Calculated properties

ωB97M-V//ωB97X-D3(BJ) gives Br atom loss from gas-phase ZnFBr⁻ to give ZnF⁻ (remark: not checked against measurements) an energy of dissociation at 0 K of 2.89 eV.

PBEsol ΔSCF on HSE06 geometries predicts that a Ga atom (bonded to 4 N at 1.95 to 1.96 Å; 1.6 Å into the Al0.25Ga0.75N from the interface at the Ga face (0001) of GaN) in a stack of Al0.25Ga0.75N/GaN(0001) with the Al0.25Ga0.75N coherently strained to the substrate (remark: atoms' shifts narrowly missed their lab check; one small model of the interface; the alloy is an ordered stand-in; includes this model's interface dipole) has a Ga 2p core-level shift with respect to the mean binding energy in the GaN interior of 0.11 eV, an initial-state contribution to the Ga 2p core-level shift relative to the mean line inside the GaN of 0.09 eV and a final-state (relaxation) component of the Ga 2p chemical shift referenced to the mean peak position inside the GaN of 0.02 eV.

LAK predicts that A15 Nb3Ir (at the r2SCAN equilibrium geometry) has a Sharvin conductance per unit area through the (001) plane of 0.477 ×10¹⁵ S/m², a Sharvin conductance per unit area through the (110) plane of 0.487 ×10¹⁵ S/m² and a Sharvin conductance per unit area through the (111) plane of 0.505 ×10¹⁵ S/m².

HSE06 on r2SCAN geometries gives an O atom (bonded to 2 In and 1 Ga; 2.87 Å from the defect) at interstitial H (charge -1; as H on metal; nearest metals Ga at 1.6 Å, Zn at 1.7 Å, Ga at 3.1 Å, Ga at 3.1 Å and Ga at 3.1 Å) in amorphous InGaZnO4 of low density (5.53 g/cm³) (remark: such values missed their lab check; a learned potential made the glass; usually not the lowest form at this charge) a nuclear quadrupole coupling constant C_Q of ¹⁷O of 4.49 MHz.

r2SCAN-D4//ωB97X-D3(BJ) gives the gas-phase dissociative electron attachment e⁻ + BH(NMe2) → BH⁻ + NMe2 (remark: not checked against measurements) a thermodynamic threshold energy at 0 K of 4.42 eV.

PBEsol ΔSCF on r2SCAN+rVV10 geometries gives an O atom (in a molecule with no bond to the surface; bonded to C; accepting 2 H bonds from O) of intact adsorbed butanal on α-cristobalite SiO2 (101) with silanol number α_OH = 4.9 nm⁻² (single silanols) (0.61 nm⁻² coverage) (remark: not checked against measurements; at best metastable, as a reacted form is lower) a core-level O 1s binding-energy shift (relative to O bonded to C in gaseous butanal) of 0.50 eV.

DFT (r2SCAN) gives an O atom (bonded to 4 In; 3.96 Å from the defect) at interstitial H (charge +1; as a hydroxyl; nearest metals In at 2.6 Å, In at 2.6 Å, In at 2.7 Å, In at 3.1 Å and In at 3.3 Å) in In2O3 in the amorphous phase (remark: not checked against measurements; a learned potential made the glass; without the cell's charged background, about 0.2 eV higher per unit of positive charge; with the core hole its sign may differ) an initial-state O 1s binding energy relative to the average for oxygen in the defect-free film of -0.22 eV and a change in the atom's initial-state O 1s binding energy on introducing the defect of -0.18 eV.

r2SCAN+rVV10 predicts that polar orthorhombic Hf0.5Zr0.5O2 (space group Pca2₁) ((101) film with ε_xx = ε_yy = +3% in the film plane, one quasirandom Hf16Zr16O64 supercell, monodomain, index 1 for the long axis, index 3 for the polarization direction relative to fluorite) (remark: not checked against measurements; functionals disagree widely) has a d33,eff of a clamped film along the film normal of -2.18 pm/V.

r2SCAN molecular dynamics predicts that the recoil ejection of SiCl from the surface of Cl-modified H-Si(111) (originally one H on each top Si, 0.9 Cl/nm² in place of H) (recoil: 9.622 eV to whole SiCl, direction: outward normal, Si-Si bonds to surface: 3, depth of group's Si below highest atom: 2.09 Å, cell: 1.15 nm², temperature: 0 K, one trajectory) has a net potential-energy increase ΔE_p after 126.26 fs of 7.12 eV.

r2SCAN-D4/SMD//B3LYP-D4 gives the Si–O bond-breaking reaction of the SiO2 model cluster Si(OSiH3)2F-OSiH3 with HF and HCl in water (microsolvated by 3 additional H2O, c(preassociated etchant) = 1 mol/L, associative path) (remark: this method missed its lab check) a Gibbs energy of activation at 25 °C taken as the largest increase from the reactants or any preceding minimum of 61.7 kJ/mol and a log10 of the per-bond transition state theory rate in s⁻¹ at 25 °C with 1 M preformed etchant complex of 2.0.

a collision-limit estimate on r2SCAN-D4//PBE0-D3(BJ) predicts that the gas-phase reaction PtCl3 → PtCl2 + Cl (remark: not checked against measurements; spin-orbit coupling is treated only roughly) has a log10 k_∞ (s⁻¹), upper bound, 200 °C of -6.8, a log10 k_∞ (s⁻¹), upper bound, 300 °C of -3.0 and a log10 k_∞ (s⁻¹), upper bound, 400 °C of -0.3.

r2SCAN+rVV10 predicts that a single W adatom on monolayer MoSe2 (remark: this method missed its lab check on metal adatoms; the adatom is metastable, as it's lower once it enters or rearranges the surface) has an atomic adsorption energy with respect to the isolated atom (negative means binding) of -1.577 eV.

DFT (r2SCAN) gives interstitial H at the coincidence interface of tetragonal MoSi2(110) with bcc Ta(110) (Γ = 1/1.06 atoms/nm², 3:7 interface supercell, twisted by 24.7°, Ta lattice strained 1.4% and -3.1%) (remark: not checked against measurements; an idealized interface, with no sites tried inside the Ta; the conductor would break within itself first) a free-surface segregation energy from an interstitial site in bulk MoSi2 (negative if bound) (solute on the Ta fracture surface) of -2.34 eV.

r2SCAN+rVV10 predicts that w-Al0.67Sc0.33N with Zn at 18.8% of the metal sites and charge-balancing vacancies at 6.25% of the N sites (σ = 0, single SQS configuration, Al23Sc16Zn9N45) has a density (ρ) of 3.702 g/cm³, an effective frequency of polar phonons polarised perpendicular to c of 577 cm^-1 and an effective polar phonon frequency along the c axis of 427 cm^-1.

HSE06 ΔSCF on r2SCAN+rVV10 geometries gives a C atom (bonded to H and 2 O) of intact adsorbed HCOOH on amorphous Al2O3 with 7.2 F per nm² (coverage 0.90 per nm²) (remark: not checked against measurements; one small patch, and a learned potential made the glass; the surface is metastable, as it has a lower form; less sure, as electrons probably drifted into a level that the hole pulls down) a C 1s binding energy shift vs. gaseous HCOOH (reference C bonded to H and 2 O) of 1.14 eV.

TASK gives O-vacancy defect near the interface of an amorphous HfO2 film on amorphous InGaZn4O7 (6.7 Å into the a-InGaZn4O7 from interface 1) (remark: one site in one model; shallow levels aren't counted; a lower structure may be missing) a stable charge state at the VBM of amorphous InGaZn4O7 of 2 e and a charge state of lowest formation energy at the conduction band minimum of amorphous InGaZn4O7 of 0.00 e.